crystal  space group  system  functional  remark  theoretical smallest valence-to-conduction band gap at the same k-point [eV]
tetragonal tin lead silicide SnPb₂Si₁₃  P-42m, tetragonal  -  hybrid DFT (HSE06)  -  0.279
C2H8IN  C2/m  -  DD-r2SCANH  -  7.307
trigonal BGaP₂  P3m1, trigonal  ε_biax = +1.6% in the (11-20) plane  M08-HX  -  3.556
Si2N2O  Cmc21  +1.2% shear strain between [100] and [001]  TM  -  5.076
rhombohedral lithium tantalum oxide LiTaO₂  R3m, rhombohedral  -  DFT (LDA)  -  1.973
cubic ILi₆O₅P  F-43m, cubic  ε_biax = +3% in the (001) plane  DD-PBE0  -  8.047
monoclinic BH₅Hg  C2/c, monoclinic  -  hybrid DFT (HSE06)  doubtful: two programs disagree under PBEsol  1.548
cubic GeHfO₃  Pm-3m, cubic  -  DFT-PBEsol  -  1.826